We ran DFT-r2SCAN on Ta₄B₁₅ [P6̄m2] and found that its magnetization M is 0.00 μB/atom.
We ran r²SCAN+rVV10 on La2Os4Be4I [I4/mmm] and found that its magnetization M is 0.00 μB/atom.
When Ag₂TiCl₆ [P4₂/mnm] is calculated with r²SCAN+U+rVV10, the magnetization M is 0.00 μB/atom.
When Cs₂SrCl₄ [I4/mmm] is calculated with HSEsol, the magnetization M is 0.00 μB/atom.
When Nb₃PdB₆ [Pmmn] is calculated with DFT-r2SCAN, the magnetization M is 0.00 μB/atom.
We ran DFT-r2SCAN on Sm₂Mo₂O₇ pyrochlore (remark: 4f moments left out) and found that its magnetization M is 0.36 μB/atom.
When SrCa₂PbO [Pmma] is calculated with DFT-r2SCAN, the magnetization M is 0.00 μB/atom.
When Sr₂BN₂I [P6̄m2] is calculated with r²SCAN+rVV10, the magnetization M is 0.00 μB/atom.
When MnV₂O₅ [P1̄] is calculated with r²SCAN+U, the magnetization M is 0.88 μB/atom.
When Li₃CdZn₂Sb₃ [Imm2] is calculated with r²SCAN+rVV10, the magnetization M is 0.00 μB/atom.
When LaY₆Pd₃ [P6₃mc] is calculated with DFT-PBE, the magnetization M is 0.16 μB/atom.
When monoclinic K2TeI6 [P21/c] is calculated with DFT-PBE, the magnetization M is 0.00 μB/atom.
When Ti₂VSb [P4₂/mmc] is calculated with DFT-r2SCAN, the magnetization M is 0.00 μB/atom.
We ran DFT-PBE on Tm₃AuO [Pm3̄m] (remark: 4f moments left out) and found that its magnetization M is 0.00 μB/atom.
We ran DFT-r2SCAN on NbSiP [P4/nmm] and found that its magnetization M is 0.00 μB/atom.
When Lu₄Hf₂O₇N₂ [C2/m] is calculated with DFT-r2SCAN, the magnetization M is 0.00 μB/atom.
When Zr₂Nb₇Cu [R3̄m] is calculated with DFT-r2SCAN, the magnetization M is 0.00 μB/atom.
When Cs2HgSe [Fm-3m] is calculated with DFT-PBE, the magnetization M is 0.00 μB/atom.
When AgB₆S₃ [R3̄] is calculated with DFT-PBE, the magnetization M is 0.00 μB/atom.
When scheelite-type strontium chromate(VI) is calculated with r²SCAN+rVV10, the magnetization M is 0.00 μB/atom.
When CsPdF₃ [Pm3̄m] is calculated with DFT-PBE, the magnetization M is 0.00 μB/atom.
We ran r²SCAN+U on VReBr2Cl4 [C2/m] and found that its magnetization M is 0.00 μB/atom.
When Rb₂Nb₂P₂S₁₁ [P2₁/m] is calculated with r²SCAN+rVV10, the magnetization M is 0.00 μB/atom.
When ZrCl₃ (zirconium(III) chloride) [P6₃/mcm] is calculated with r²SCAN+rVV10, the magnetization M is 0.03 μB/atom.